{"compound": "Si hopping along Si⁰-Si²⁺-CH2(for O) at a Si(110)/SiO2 interface, model D (entry 40: Si-Si 2.34 Å, Si-O-Si 140°)", "method": "PET-MAD (a learned potential)", "net energy change on hopping [eV]": 0.0361, "migration barrier Em [eV]": 0.961}
{"compound": "Ge hopping along Si¹⁺-O-Si²⁺ at a Si(110)/SiO2 interface, model A (across 10: Si-O-Si 139°) at +4.2% strain", "method": "HSE06 (VASP, on relaxed structures)", "net energy change on hopping [eV]": 0.382, "migration barrier Em [eV]": 3.44}
{"compound": "P migration along O-Si⁴⁺-CH₂ (CH₂ substituting for O) at the Si(111)/SiO₂ interface (model A, site 36, Si-O-Si angles 159° and 132°)", "method": "r²SCAN (VASP, on a learned potential's structure)", "net energy change on hopping [eV]": -0.0835, "migration barrier Em [eV]": 3.10}
{"compound": "O migration at the model B Si(001)–SiO₂ boundary (pathway Si3+–Si3+–O, entry 1, r(Si–Si) = 2.26 Å, θ(Si–O–Si) = 123°) at strain ε = -6.0%", "method": "r²SCAN (CP2K, on a learned potential's structure)", "net energy change on hopping [eV]": 6.46, "migration barrier Em [eV]": 7.04}